DFT results

Calculations on HfV3P2 (space group I4mm) with HSE06 yield a mean atomic volume of 13.8 A^3/atom.